| formula | symmetry | system | theory | remark | result |
|---|---|---|---|---|---|
| β-Si3N4(0001) with 6.0 OH and 6.0 NH per nm² | - | band of the umbrella of CH3 bonded to N (mixed with the antisymmetric deformation of CH3 bonded to N; 6 modes per cell) at the reacting site after the step O-H* + Hf(NMe2)4 → O-Hf(NMe2)3* + HNMe2, 1.5 nm² cell | GGA-PBEsol | such values missed their lab check in r2SCAN+rVV10; the product may have lower forms | harmonic freq. (intensity-weighted avg.) 1388 cm-1 |
| non-crystalline In–Ga–Zn oxide with [In]:[Ga]:[Zn] = 4:1:1 | - | O atom (bonded to 2 In, 1 Ga and 1 Zn; 3.92 Å from the defect) at interstitial H (charge +1; as a hydroxyl; nearest metals Ga at 2.7 Å, In at 2.7 Å, In at 2.8 Å, In at 2.9 Å and In at 3.0 Å) | LAK on r2SCAN geometries | such values missed their lab check; a learned potential made the glass; includes a lasting rearrangement of the glass | ¹⁷O quadrupole coupling constant (C_Q) 2.81 MHz |
| clean monoclinic ZrO2(-111) surface | - | F atom (in F4W; bonded to W, and to Zr of the surface; F-W 1.99 Å, F-surface Zr 2.26 Å) of the adsorbed product of the step WF5* → WF4* + F* (earlier: WF6 dissociates at its bond to F), surface coverage 0.75 nm⁻² | PBEsol ΔSCF on r2SCAN+rVV10 geometries | not checked against measurements; the product may have lower forms | F 1s binding energy minus that of F bonded to W in gaseous WF6 -2.63 eV |
| non-crystalline In–Ga–Zn oxide with [In]:[Ga]:[Zn] = 2:3:1 | - | Ga atom (bonded to 4 O at 1.80 to 1.90 Å), melt-quench model no. 8, without defects | HSE06 on r2SCAN geometries | such values missed their lab check; a learned potential made the glass; the sign means little, as η is near 1 | quadrupole interaction constant C_Q of the ⁷¹Ga nucleus 14.4 MHz |
| amorphous indium-zinc oxide (5:1 In:Zn) | - | In atom (neighbours O at 2.15, 2.17, 2.19, 2.26 and 2.42 Å; H at 1.86 Å; nearest metal In at 3.28 Å; 1.86 Å from the defect) at interstitial H (charge -1; as H on metal; nearest metals In at 1.9 Å, In at 2.0 Å, Zn at 2.7 Å, In at 2.9 Å and In at 3.5 Å) | r²SCAN | not checked against measurements; a learned potential made the glass; usually not the lowest form at this charge; includes a lasting rearrangement of the glass; without the cell's charged background, about 0.2 eV higher per unit of positive charge; with the core hole its sign may differ | In 1s XPS binding energy shift (initial-state approximation) referenced to the mean of all In sites in the defect-free film 0.08 eV; initial-state In 1s core-level binding energy shift relative to the same atom in the defect-free structure 0.28 eV |
| reaction Ir(cod)Cp(g) + 2 chd(g) → Ir(s) + 3 C6H6(g) + 7/2 C2H2(g) + 4 H2(g) | - | chd: 1,3-cyclohexadiene, cod: 1,5-cyclooctadiene | optB88-vdW//rev-vdW-DF2 | this method missed its lab check, putting depositions too far uphill | reaction energy (electronic) 7.01 eV; reaction free energy ΔG(T = 200 °C, pi = 1 bar for each gas) 0.59 eV; reaction free energy ΔG(T = 300 °C, pi = 1 bar for each gas) -0.50 eV; reaction free energy ΔG(T = 400 °C, pi = 1 bar for each gas) -1.61 eV |
| amorphous indium-zinc oxide (1:5 In:Zn) | - | O atom (neighbours Zn at 1.96 Å (which has 5 O), Zn at 1.99 Å (4 O), Zn at 2.01 Å (4 O), In at 2.08 Å (4 O); 2.57 Å from the defect) at an O vacancy holding one H (charge -1; as H on metal; the missing O was bonded to 2 In and 1 Zn; nearest metals In at 1.7 Å, Zn at 1.8 Å, In at 2.6 Å, Zn at 2.8 Å and In at 3.0 Å) | LAK ΔSCF on r2SCAN geometries | not checked against measurements; a learned potential made the glass; it may ionize in a larger cell; metals trap two of the electrons, and in HSE06 such forms are almost never as stable as charge +1; without the cell's charged background, about 0.2 eV higher per unit of positive charge | O 1s core-level binding energy shift relative to the O average in the defect-free film -0.38 eV |
| tetragonal SrTiO3 | I4/mcm | molybdenum dopant on a titanium site (Mo_Ti), charge +1, spin 1/2, about C1 symmetry, nucleus: O with 1 Ti at 1.91 Å, 1 Mo at 2.02 Å and 2 Sr at 2.71 to 2.74 Å, 2.02 Å from the atom with the most spin | r2SCAN on HSE06 geometries | some of the distortion may be the host's own | ¹⁷O quadrupole coupling constant -1.50 MHz; spin density integrated over the atom's Voronoi cell 0.032 electrons |
| substitutional H on an O site in amorphous indium tungsten oxide (In/W = 14/1) | - | mean of the values at the individual sites | HSE | a learned potential made the glass; not checked against measurements; only 4 of 12 sites gave a value; in r2SCAN it would probably ionise first at some sites | lowest single-hop barrier (charge +1, the O about the H rearrange) 0.49 eV |
| an In dangling bond (backed by two P and one O) near the interface of Al2O3 on In-terminated InP(001) | - | 0.4 Å into the InP from interface 2, the lower cation-terminated (001) face of InP against Al2O3, total charge +1, reaction: In-H → bare In + H in a nearby bond | HSE06 + transition-state theory with a kT/h prefactor | one path at one site in one model; the atom ends bonded to another, not bare; the bonds that change differ from those named; the products have a lower arrangement; not checked against measurements | zero-point-corrected log10 of the reverse reaction rate in s⁻¹ at 125 °C 6.2; zero-point-corrected log10 of the reverse reaction rate in s⁻¹ at 400 °C 9.2 |
| a 2-atom Ni cluster on monolayer MoTe2 | - | lowest form found, unreacted with the surface | GGA-PBEsol | the same calculation in r2SCAN+rVV10 missed its lab check; an atom lies within the surface; rests on an intact structure that is metastable against reacting with the surface | binding energy per atom relative to isolated adatoms (positive = bound) -0.34 eV; single-atom removal energy, referenced to an isolated adatom on the surface -0.68 eV; energy per metal atom referenced to the bulk phase of the metal 1.22 eV; energy released per atom on forming the adsorbed cluster from free gas-phase atoms (positive if exothermic) 4.24 eV |
| interstitial H near the interfaces of the Hf0.5Zr0.5O2/SiO2 stack on Si(001) | - | first SiO2/Hf0.5Zr0.5O2 interface (no. 2), 0.7 Å into the amorphous SiO2, 1 O bonding in the +1 charge state, 1 Hf bonding in the -1 charge state | HISS | one site in one model; one charge is only metastable; the H stays a proton, with its electrons on the stack's own atoms; the same calculation in HSE06 missed its lab check | E(+1/0) − EV, with EV of Si 2.82 eV |
| Si2N2O | - | recoiling Si atom, sinoite structure, axes c < b < a, bonded to 3 N and 1 O, 200-atom cell at 0 K, kicked along [-1 -0.34 0.94], 36° from pointing at a bonded neighbour, on a line that passes 0.9 Å from the N atom 3.8 Å ahead, one trajectory after a recoil of 32.6 eV | r2SCAN molecular dynamics | - | d_min(O–Si) reached in the cell 1.24 angstrom; minimum Si–Si pair separation r_min attained in the simulation box 2.38 angstrom |
| step HI* → H* + I* on the Al-terminated Al3Ta(110) surface with an I precoverage of 6.5 nm⁻² | - | A = 1.4 nm² | rev-vdW-DF2 | this method missed its lab check on clean surfaces' barriers; the surface itself rearranges; the layer rearranges into a lower form than its reference; the layer rearranges into a higher form than its reference, and a lower one may exist; an adsorbed state may be short-lived; the layer has a lower arrangement that the search missed; the products may have a lower form, or attract | Ea,rev (from separately adsorbed products) 0.98 eV |
| zircon-type HfSiO4 | - | nickel dopant on a hafnium site (Ni_Hf), charge -2, spin 1, about C2v symmetry, nucleus: Si with 4 O at 1.61 to 1.64 Å, 3.71 Å from the atom with the most spin, mean of 2 alike | HSE | the isotropic part lacks core polarization | A_iso(²⁹Si) -1.51 MHz; anisotropic HF interaction constant b for ²⁹Si (defined by A∥ = a + 2b) -0.43 MHz |
| beta-Ga2O3 | - | iron dopant on a gallium site (Fe_Ga), charge -1, spin 2, on the Ga site with 6 O at a mean 2.00 Å, about Cs symmetry, nucleus: Ga with 4 O at 1.81 to 1.87 Å, 3.34 Å from the atom with the most spin, mean of 2 alike | HSE | the isotropic part lacks core polarization | gallium-69 hyperfine parameter along the principal axis of weakest coupling 8.11 MHz; gallium-69 hyperfine parameter along the principal axis of second-strongest coupling 8.70 MHz; ⁶⁹Ga A-tensor eigenvalue of largest magnitude 10.2 MHz |
| Ti diffusion along the coincidence interface of Rh(111) with Ti-terminated TiN(111) | - | coincidence-site match of 16:13 surface cells, θ = 13.9°, TiN strain -0.4%, -0.4% | RPBE | the same calculation in r2SCAN missed its lab check; an idealized interface; metastable, as the host can rebuild around the defect | Em of the Ti–vacancy complex on Rh sites, ∥ [-101] 1.84 eV; Em of the Ti–vacancy complex on Rh sites, ∥ [1-21] 1.84 eV |
| non-crystalline In–Ga–Zn oxide with [In]:[Ga]:[Zn] = 1:1:2 | - | Zn atom (bonded to 4 O; 3.31 Å from the defect) at interstitial H (charge +1; as a hydroxyl; nearest metals Ga at 2.5 Å, Zn at 2.6 Å, Ga at 2.7 Å, In at 2.7 Å and In at 2.8 Å) | r²SCAN | such values missed their lab check; a learned potential made the glass; includes a lasting rearrangement of the glass; the sign means little, as η is near 1 | electric quadrupole interaction constant C_Q(⁶⁷Zn) 21.0 MHz; asymmetry parameter η of the electric field gradient tensor 0.96 |
| InP | F-43m | Ni on In's site at the In core of the Lomer edge dislocation, Burgers vector 1/2⟨110⟩, line along ⟨110⟩, glide plane (001), core structure: 5/7 ring, one defect per 16.7 Å of line | HSE06 on r2SCAN geometries | not checked against measurements; the crystal between the cell's cores is strongly sheared | thermodynamically stable defect charge state at the core, midgap Fermi level 1 e; most stable charge state in the bulk with the Fermi level at mid-gap -1 e; charge transition level ε(0/-1) in the bulk, relative to the VBM 0.23 eV |
| transition state of the gas-phase oxidative addition Ir(acac)(CO)2 + HBr → IrH(acac)Br(CO)2 | - | singlet path; acac: acetylacetonate | ωB97X-D3(BJ) | - | modulus of the imaginary frequency ω‡ 471 cm-1; Hirshfeld partial charge summed over the first reactant's atoms 0.23 e |
| gaseous MgH(NiPr2) | - | name: (diisopropylamido)hydridomagnesium | ωB97X-D3(BJ) | - | Hirshfeld charge q(Mg) 0.51 e; Hirshfeld partial charge on the terminal hydrogen bound to the central magnesium -0.26 e; q_Hirsh(NiPr₂) -0.25 e |
| pristine RuAl(110) | - | ordered monolayer of the carboxylic acid C3H6O2 (R-COOH → RCOO* + ½ H2, R = ethyl) | optB88-vdW on rev-vdW-DF2 geometries | this kind of calculation missed its lab check; r2SCAN+rVV10's magnetism here may be an artefact | SAM packing density with the lowest energy per adsorbate (3.19 vs 3.99 vs 5.32) 5.32 molecules/nm² |
| GaN(10-10) with 1 ML NH2 atop surface Ga and 1 ML H atop surface N (one per site) | - | band of the symmetric Si-C stretch of CH3 bonded to Si (one mode per cell) at the reacting site after the step N-H* + SiMe3(NMe2) → N-SiMe3* + HNMe2, simulation cell of 1.0 nm² | r2SCAN+rVV10 | the product may have lower forms | avg. bond length (stretching bonds) 1.877 angstrom; Cartesian IFC between the bonded atoms in the bond direction 14.1 eV/Å² |
| F out-diffusion at the Si/Ti-terminated TiSi(210) surface | - | axes b < c < a, 1.0 F atoms/nm², from its most stable site up to 2.15 Å deep to that on the surface | rev-vdW-DF2 + harmonic transition-state theory | not checked against measurements; a host atom moved far off its site | log₁₀[k(200 °C)/s⁻¹] 8.3; log₁₀[k(300 °C)/s⁻¹] 9.1; log₁₀[k(400 °C)/s⁻¹] 9.6 |